Calculated properties

Calculations on hexagonal La6PdSb2 (P-62m, #189) with r2SCAN+rVV10 yield a palladium electric field gradient (V_zz) of 11.4 ×10²¹ V/m², an electric field gradient asymmetry η at the palladium nucleus of 0.10, a modulus of the palladium nuclear quadrupole coupling e²Qq/h of 181 MHz, a highest Pd NQR frequency of 54.3 MHz, an antimony electric field gradient (V_zz) of 0.85 ×10²¹ V/m² and an electric field gradient asymmetry η at the antimony nucleus of 0.40.
With r²SCAN, we obtain for hexagonal PdCu6Au (P-6m2, #187) a gold electric field gradient (V_zz) of 4.37 ×10²¹ V/m² and an electric field gradient asymmetry η at the gold nucleus of 0.00.
With r²SCAN, we obtain for orthorhombic LaIrCuGa5 (Imm2, #44) an iridium electric field gradient (V_zz) of -3.93 ×10²¹ V/m² and an electric field gradient asymmetry η at the iridium nucleus of 0.05.
Calculations on orthorhombic LaIrSn (Pnma, #62) with r²SCAN yield an iridium electric field gradient (V_zz) of 30.7 ×10²¹ V/m² and an electric field gradient asymmetry η at the iridium nucleus of 0.16.
Calculations on tetragonal CaY2Au2 (P4/mbm, #127) with r²SCAN yield a gold electric field gradient (V_zz) of -16.4 ×10²¹ V/m², an electric field gradient asymmetry η at the gold nucleus of 0.64, a modulus of the gold nuclear quadrupole coupling e²Qq/h of 217 MHz and a highest Au NQR frequency of 116 MHz.
With r²SCAN, we obtain for monoclinic Pd3PtB2 (Pm, #6) a platinum electric field gradient (V_zz) of 13.9 ×10²¹ V/m² and an electric field gradient asymmetry η at the platinum nucleus of 1.
Calculations on tetragonal La3Zn2 (I4/mmm, #139) with r²SCAN yield a zinc electric field gradient (V_zz) of -0.21 ×10²¹ V/m², a modulus of the zinc nuclear quadrupole coupling e²Qq/h of 0.615 MHz and a highest Zn NQR frequency of 0.185 MHz.
Calculations on monoclinic NbRh6Ir2 (C2/m, #12) with r²SCAN yield an iridium electric field gradient (V_zz) of -2.49 ×10²¹ V/m² and an electric field gradient asymmetry η at the iridium nucleus of 0.28.
Calculations on hexagonal YIrP (P63/mmc, #194) with r²SCAN yield an iridium electric field gradient (V_zz) of 17.7 ×10²¹ V/m², an electric field gradient asymmetry η at the iridium nucleus of 0.00, a modulus of the iridium nuclear quadrupole coupling e²Qq/h of 350 MHz and a highest Ir NQR frequency of 175 MHz.
With r²SCAN, we obtain for orthorhombic Ca2NiIrSb2 (Ibam, #72) an iridium electric field gradient (V_zz) of -9.16 ×10²¹ V/m², an electric field gradient asymmetry η at the iridium nucleus of 0.23, a modulus of the iridium nuclear quadrupole coupling e²Qq/h of 181 MHz and a highest Ir NQR frequency of 91.2 MHz.
With r²SCAN, we obtain for hexagonal Y3Mg3PtGe2 (P-62m, #189) a platinum electric field gradient (V_zz) of 15.0 ×10²¹ V/m² and an electric field gradient asymmetry η at the platinum nucleus of 0.00.
With r²SCAN, we obtain for tetragonal Y3Pd2Au (P4/mmm, #123) a gold electric field gradient (V_zz) of 0.43 ×10²¹ V/m² and an electric field gradient asymmetry η at the gold nucleus of 0.00.